Computed values

Within HSE06-D3(BJ)//r2SCAN+rVV10, the reaction SiH2CH3* + H* → SiH2* + CH4(g) (elimination from an adsorbed fragment; the group's CH3 leaves with the other site's H) at two neighbouring atoms of a step's edge (Si-SiH2CH3 and Si-H) on otherwise H-covered Si(001)-2×1 with unrebonded SB steps (4.73 nm² cell) (remark: not checked against measurements) is found to have a reaction energy to separated products at the most favourable site found of 0.94 eV.
An O atom (bonded to 1 In and 2 Ga; 3.49 Å from the defect) at an O vacancy holding one H (charge +1; as H on metal; the missing O was bonded to 1 In and 2 Ga; nearest metals Ga at 1.8 Å, In at 2.0 Å, Ga at 2.7 Å, Zn at 3.2 Å and In at 3.3 Å) in amorphous In-Ga-Zn-O (In:Ga:Zn = 2:1:1) was studied in LAK on r2SCAN geometries (remark: such values missed their lab check; a learned potential made the glass), where its ¹⁷O C_Q equals 4.37 MHz.
the gas-phase reaction GeCl3(OEt) → GeCl3(OH) + C2H4 was studied in transition-state theory on ωB97M(2)//PBE0-D3(BJ) (remark: not checked against measurements), where its log10 of the high-pressure-limit unimolecular rate constant k∞ in s⁻¹ at 200 °C equals -13.5, its log10 of the high-pressure-limit unimolecular rate constant k∞ in s⁻¹ at 300 °C equals -8.7 and its log10 of the high-pressure-limit unimolecular rate constant k∞ in s⁻¹ at 400 °C equals -5.3.
Within HSE06 on r2SCAN geometries, a Zn atom (bonded to 4 O; 3.62 Å from the defect) at interstitial H (charge -1; as a hydroxyl; nearest metals Ga at 2.2 Å, Zn at 2.3 Å, Ga at 2.7 Å, Ga at 2.7 Å and In at 3.0 Å) in InGaZnO₄ in the amorphous state (remark: such values missed their lab check; a learned potential made the glass; metals trap two of the electrons, and in HSE06 such forms are almost never as stable as charge +1) is found to have a ⁶⁷Zn NMR quadrupolar coupling parameter C_Q of 16.2 MHz.
Within B2GP-PLYP-D3(BJ)//ωB97X-D3(BJ), the gas-phase dissociative ionization e⁻ + CuCp(NMe3) → CuCp + NMe3⁺ + 2 e⁻ (remark: not checked against measurements) is found to have a minimum energy thermochemically required for the reaction at 0 K of 9.37 eV.
a single Mo adatom at a close-packed step on Mo(110) with Ta in every other edge site was studied in transition-state theory on RPBE with r2SCAN+rVV10's prefactor (remark: the same calculation in r2SCAN+rVV10 missed its lab check on barriers; the added element's arrangement is assumed), where its Γ_edge per path for hops along the step foot at 25 °C equals 24 s⁻¹, its Γ_edge per path for hops along the step foot at 100 °C equals 4000 s⁻¹, its Γ_edge per path for hops along the step foot at 250 °C equals 1.3e+06 s⁻¹ and its Γ_edge per path for hops along the step foot at 400 °C equals 3.4e+07 s⁻¹.
the gas-phase dissociation Zr(vinyl)(OMe)3 → Zr(vinyl)(OMe)2 + OCH3 was studied in ωB97M-V//ωB97X-D3(BJ) (remark: not checked against measurements), where its bond dissociation energy D_0 equals 4.89 eV.
(cyclopentadienyl)tris(dimethylamido)hafnium adsorbed on a full inhibitor layer of aniline (bound by aniline → C6H6N* + ½ H2; 5.4 per nm²) on clean Cu(111) surface (1.48 nm² surface unit cell, gas-phase pressure of 10 Pa) was studied in transition-state theory on optB88-vdW//r2SCAN+rVV10 (remark: not checked against measurements; with estimated vibrations), where its base-10 logarithm of the equilibrium fractional coverage of the intact adsorbate at 250 °C, without reactions equals -8.5.
Within r2SCAN+rVV10, vacancy-compensated Sc-doped Pca2₁ ZrO₂, Sc on 12.5% of cation sites and vacancies on 3.12% of O sites (no applied stress, one quasirandom Zr₂₈Sc₄O₆₂ supercell, single-domain homogeneous reversal by way of the T phase (P4_2/nmc)) (remark: not checked against measurements; the polar phase is strongly distorted; the path passes a structure below both polar states) is found to have a polarization reversal barrier of 10.0 meV per formula unit.
Within ωB97M-V//ωB97X-D3(BJ), the gas-phase dissociation SbH2Br⁻ → SbH2 + Br⁻ (remark: not checked against measurements) is found to have a fragmentation energy at 0 K of 0.51 eV.
Interstitial K in Zn2SnO4 (space group P4122) (with the pure elements as reservoirs) was studied in rev-vdW-DF2 with HSE06 band edges (remark: a lower state may be missing; not checked against measurements), where its formation energy with the Fermi level at midgap equals 1.05 eV and its most stable charge state with the Fermi level at midgap equals 1 e.
Interstitial Co in wurtzite GaN (space group P63mc) (charge +1, spin 1, about C3v symmetry, nucleus: Co with 6 N at 2.13 to 2.41 Å and 6 Ga at 2.26 to 2.56 Å, part of the defect and with the most spin) was studied in PBEsol on HSE06 geometries (remark: not checked against measurements), where its quadrupolar coupling constant C_Q of ⁵⁹Co equals -15.9 MHz.
a (111)-cut slab of r-phase (R3) HfO₂ with 5 cationic layers and vacuum on both sides (per 44 Å² surface cell, 1 O replaced with F on the negative polar face and as many F⁻ added to the positive one, axes of the 5.1 × 5.1 × 5.1 Å cell) was studied in r2SCAN+rVV10 (remark: not checked against measurements; it may have no barrier to the lower form; only metastable), where its tensile (+) or compressive (−) surface stress along the cell's 7.13 Å axis equals 1.21 N/m, its surface stress component perpendicular to the 7.13 Å axis (positive in tension) equals 0.73 N/m and its shear surface stress abs(f_12) (axis 1 along the 7.13 Å lattice vector) equals 0.20 N/m.
Within B2GP-PLYP-D3(BJ)//ωB97X-D3(BJ), the gas-phase ion-pair formation e⁻ + Al(NEt2)2 → Al(NEt2)⁺ + NEt2⁻ + e⁻ (remark: not checked against measurements) is found to have a minimum energy thermochemically required for the reaction at 0 K of 8.88 eV.
the gas-phase reaction Sn(NEtMe)4 + H2S → Sn(NEtMe)3(SH) + HNEtMe was studied in r2SCAN-D4//PBE0-D3(BJ) (remark: not checked against measurements; the reactants first form a complex; the barrier from the reactants' complex may be much higher), where its enthalpy of activation, ΔH‡, at T = 298 K for a single step, with separated reactants as the zero of enthalpy equals -20.9 kJ mol⁻¹.
Within r2SCAN + spin-orbit coupling + Boltzmann transport with a constant mean free path, Pd₃In (space group Pm3̄m) (after r2SCAN structural relaxation) (remark: not checked against measurements) is found to have a transverse orbital magnetoresistance Δρ/ρ at Bλ = 100 T nm (averaged over three axes) of 1.1 %, a transverse orbital magnetoresistance Δρ/ρ at Bλ = 1000 T nm (averaged over three axes) of 36 %, a three-axis-averaged longitudinal orbital magnetoresistance at Bλ = 100 T·nm of 0.49 % and a three-axis-averaged longitudinal orbital magnetoresistance at Bλ = 1000 T·nm of 13 %.
the reaction Rh(Me-amd)(CO)2* + O* → Rh(Me-amd)(CO)* + CO2* on Rh(111) (Me-amd: N,N'-dimethylacetamidinate) was studied in harmonic transition-state theory on optB88-vdW//rev-vdW-DF2 (remark: the same calculation in rev-vdW-DF2 missed its lab check on barriers; the saddle is only one stage's, and another may be higher; DFT didn't follow the whole path), where its log10 of the forward reaction rate per site in s⁻¹ at unit coverages and 200 °C equals -2.7, its log10 of the forward reaction rate per site in s⁻¹ at unit coverages and 300 °C equals 0.2, its log10 of the forward reaction rate per site in s⁻¹ at unit coverages and 400 °C equals 2.2 and its common logarithm of the rate constant of the back reaction in s⁻¹ per site, at 300 °C and unit coverages equals 1.8.
gaseous GaMe2(PH3) (name: dimethyl(phosphine)gallium) was studied in ωB97X-D3(BJ), where its Hirshfeld charge on Ga equals 0.19 e, its Hirshfeld charge on each CH3 ligand equals -0.19 e, its Hirshfeld charge on PH3 equals 0.19 e, its Hirshfeld atomic spin population of gallium equals 0.65, its Hirshfeld N_α − N_β for each methyl ligand equals 0.08 and its net spin on coordinated PH₃ by Hirshfeld partitioning equals 0.18.
Within HSE06 on r2SCAN geometries, As substituting for Ge at the 30° Shockley partial in Ge (germanium) (space group Fd3̄m) (Burgers vector 1/6⟨112⟩, line along ⟨110⟩, glide plane (111), core structure: glide set, with its core atoms paired along the line, one defect per 16.1 Å of line) (remark: not checked against measurements; an electronic state is unsure) is found to have a thermodynamically stable defect charge state at the core, midgap Fermi level of 1 e and an equilibrium charge state q in the bulk for E_F = E_VBM + E_g/2 of 1 e.
Vacancy-mediated In diffusion on the Ir sublattice in Ir (iridium) (path: the lowest for long-range travel) was studied in r²SCAN (remark: the same calculation in PBEsol missed its lab check), where its migration volume (positive if pressure raises the barrier) equals 3.5 Å^3, its biaxial strain sensitivity of the activation energy for migration, (111) plane, tension positive, signed minimum over orientations equals -169 meV/%, its strain derivative of the migration barrier for biaxial strain in the (111) plane (tensile positive), maximum over orientations equals -79 meV/%, its min. dE_m/dε over orientations (uniaxial stress ∥ [100], tensile ε > 0) equals -196 meV/% and its max. dE_m/dε over orientations (uniaxial stress ∥ [100], tensile ε > 0) equals 61 meV/%.
Within r2SCAN+rVV10, a free-standing ZrO₂ slab (parent phase: non-polar orthorhombic Pbcn, orientation: (100), cation layers: 6) (Miller indices referred to a 5.0 × 5.6 × 5.2 Å cell, under +3% biaxial strain, clean surfaces) (remark: not checked against measurements; the Pbcn crystal isn't quite a minimum) is found to have an effective CN in cation plane 1, numbered from the surface inward and averaged over both faces of 4.6, an effective CN in cation plane 2, numbered from the surface inward and averaged over both faces of 5.9 and an effective CN in cation plane 3, numbered from the surface inward and averaged over both faces of 5.9.
Within CCSD(T)//PBE0-D3(BJ), the gas-phase reaction Cu(hfac)(vtms) → Cu(vtms) + hfac (hfac: hexafluoroacetylacetonato, vtms: vinyltrimethylsilane) (remark: not checked against measurements) is found to have a bond-breaking enthalpy at 298 K of 522.6 kJ mol⁻¹.
Within rev-vdW-DF2//r2SCAN+rVV10, the reaction O-Mo(NtBu)2(NMe2)* + H2S → O-Mo(NtBu)2(SH)* + HNMe2 (co-reactant's ligand exchange; following O-H* + Mo(NtBu)2(NMe2)2 → O-Mo(NtBu)2(NMe2)* + HNMe2; the grafted Mo is bonded to one O of the surface) on α-cristobalite SiO₂(101) with single silanols (one OH per surface Si) at 4.9 per nm² (in-plane supercell area 1.63 nm²) (remark: not checked against measurements) is found to have a binding energy before reaction (negative if bound) of -0.43 eV, a reaction energy with both reactants and products at infinite separation of 0.09 eV, a ΔE_rxn from the separated reactants to the separated products, at the most favourable site found of -0.20 eV, a ΔE_rxn from the separated reactants to the adsorbed products, prior to desorption of -0.31 eV and an E_des (product) of 0.40 eV.
Within LAK ΔSCF on r2SCAN geometries, an O atom (neighbours Ga at 1.82 Å (which has 4 O), In at 2.19 Å (6 O), In at 2.31 Å (6 O), In at 2.41 Å (6 O)) in In-Ga-O in the amorphous phase (In:Ga at. ratio 3:1) (no defects, quench #3) (remark: not checked against measurements; a learned potential made the glass) is found to have a core-electron binding energy shift ΔCEBE of O 1s from the O mean in the defect-free film of 0.50 eV.